DFT results

Crystal & System & Method & Remark & Specific resistance added to the clean boundary's [fΩ m²] & Specific resistance [fΩ m²] & Mean electron reflection probability [%] & Landauer conductance per area [×10¹⁵ S/m²] \\
\hline
Ti at the Σ9 (221)[1-10] symmetric tilt grain boundary in fcc Ir & substituting for Ir, 4.51 solute atoms per nm² & LAK + Landauer transport & the same calculation in r2SCAN missed its lab check on pure metals' clean boundaries; may not be converged & 0.298 & 0.973 & 65.2 & 0.6701 \\